First-principles data

Crystal; Case; Functional; Remark; Result
solid C4H9F3Ge (SMILES [CH3][Ge]([CH3])([CH3])[C](F)(F)F); molecular solid, P21/m, 2 f.u. per primitive cell, assumed isostructural with the silicon analogue; r2SCAN+rVV10//rev-vdW-DF2; "the same calculation in rev-vdW-DF2 missed its lab check on differences between like compounds; melting and decomposition are ignored"; "vapour pressure at -100 °C expressed as log₁₀(p/Pa) -2.4; vapour pressure at -50 °C expressed as log₁₀(p/Pa) 1.4; vapour pressure at 0 °C expressed as log₁₀(p/Pa) 3.7; vapour pressure at 25 °C expressed as log₁₀(p/Pa) 4.5; sublimation temperature at 1 Torr vapor pressure 238 K"
Ru₃(CO)₁₂ in the solid state; molecular crystal, space group P21/c, Z = 4 in the primitive cell; PBE0-D4//rev-vdW-DF2; "the same calculation in rev-vdW-DF2 missed its lab check on differences between like compounds; melting and decomposition are ignored; this method overstates metal-organics' vapor pressures, on average over tenfold"; "vapour pressure at 0 °C expressed as log₁₀(p/Pa) -2.6; vapour pressure at 25 °C expressed as log₁₀(p/Pa) -0.8; vapour pressure at 50 °C expressed as log₁₀(p/Pa) 0.7; vapour pressure at 100 °C expressed as log₁₀(p/Pa) 3.2; sublimation temperature at 1 Torr vapor pressure 350 K"
solid Ru(C5Me5)(C5H7N2) (C5H7N2 has SMILES Cc1cc(C)[n-]n1); crystalline molecular solid of P212121 symmetry, 4 formula units per primitive unit cell; rev-vdW-DF2; "this method missed its lab check on differences between like compounds; melting and decomposition are ignored; this method overstates metal-organics' vapor pressures, on average over tenfold; a very soft mode may overstate the entropy and pressure; this functional's sublimation energies depend on the pseudopotentials"; "vapour pressure at 25 °C expressed as log₁₀(p/Pa) -3.1; vapour pressure at 75 °C expressed as log₁₀(p/Pa) -0.2; vapour pressure at 125 °C expressed as log₁₀(p/Pa) 1.9; vapour pressure at 175 °C expressed as log₁₀(p/Pa) 3.6; sublimation temperature at 1 Torr vapor pressure 403 K"
solid Y(iPr-guan)3; molecular crystal, space group P-1, 2 formula units per primitive cell; rev-vdW-DF2; "this method missed its lab check on differences between like compounds; melting and decomposition are ignored; this method overstates metal-organics' vapor pressures, on average over tenfold; this functional's sublimation energies depend on the pseudopotentials"; "vapour pressure at 25 °C expressed as log₁₀(p/Pa) -7.3; vapour pressure at 150 °C expressed as log₁₀(p/Pa) 0.3; vapour pressure at 200 °C expressed as log₁₀(p/Pa) 2.2; vapour pressure at 250 °C expressed as log₁₀(p/Pa) 3.8; sublimation temperature at 1 Torr vapor pressure 470 K"
Mo₂Cl₁₀ in the solid state; Pnma molecular crystal, 4 f.u. per primitive cell; r2SCAN+rVV10//rev-vdW-DF2; "the same calculation in rev-vdW-DF2 missed its lab check on differences between like compounds; melting and decomposition are ignored; the crystal's vibrations may need more k-points; the crystal's electronic state is unsure"; "vapour pressure at 25 °C expressed as log₁₀(p/Pa) -1.2; vapour pressure at 50 °C expressed as log₁₀(p/Pa) 0.0; vapour pressure at 100 °C expressed as log₁₀(p/Pa) 2.0; vapour pressure at 150 °C expressed as log₁₀(p/Pa) 3.5; sublimation temperature at 1 Torr vapor pressure 376 K"
solid W(C3H5N)(MeCN)Cl4 (C3H5N has SMILES C=CC[N-2]); molecular crystal, space group P21, 2 formula units per primitive cell, an ordered model of a disordered crystal; r2SCAN-D4//rev-vdW-DF2; "the same calculation in rev-vdW-DF2 missed its lab check on differences between like compounds; melting and decomposition are ignored; this method overstates metal-organics' vapor pressures, on average over tenfold; a free molecule has an imaginary mode"; "vapour pressure at 25 °C expressed as log₁₀(p/Pa) -4.3; vapour pressure at 125 °C expressed as log₁₀(p/Pa) 1.2; vapour pressure at 175 °C expressed as log₁₀(p/Pa) 3.1; vapour pressure at 225 °C expressed as log₁₀(p/Pa) 4.5; sublimation temperature at 1 Torr vapor pressure 421 K"
Ta₄F₂₀ in the solid state; molecular crystal, space group C2/m, Z = 1 in the primitive cell; r2SCAN-D4//rev-vdW-DF2; "the same calculation in rev-vdW-DF2 missed its lab check on differences between like compounds; melting and decomposition are ignored; a very soft mode may overstate the entropy and pressure"; "vapour pressure at 0 °C expressed as log₁₀(p/Pa) -3.1; vapour pressure at 25 °C expressed as log₁₀(p/Pa) -1.1; vapour pressure at 50 °C expressed as log₁₀(p/Pa) 0.6; vapour pressure at 100 °C expressed as log₁₀(p/Pa) 3.3; sublimation temperature at 1 Torr vapor pressure 350 K"
solid Zn2(C5Me5)2; molecular crystal, space group P1̄, Z = 2 in the primitive cell; rev-vdW-DF2; "this method missed its lab check on differences between like compounds; melting and decomposition are ignored; this method overstates metal-organics' vapor pressures, on average over tenfold; a very soft mode may overstate the entropy and pressure; this functional's sublimation energies depend on the pseudopotentials"; "vapour pressure at 25 °C expressed as log₁₀(p/Pa) -4.8; vapour pressure at 100 °C expressed as log₁₀(p/Pa) -0.2; vapour pressure at 150 °C expressed as log₁₀(p/Pa) 2.0; vapour pressure at 200 °C expressed as log₁₀(p/Pa) 3.7; sublimation temperature at 1 Torr vapor pressure 427 K"